Task: estimate the LDA result for a sheet of Mo4TeSeS6 (remark: doubtful: it includes the strain energy of another functional's geometry).
Answer: mixing enthalpy ΔH_mix with respect to Mo₂SeS₃ and Mo₂TeS₃ in the same 2D structure 1.421 meV atom⁻¹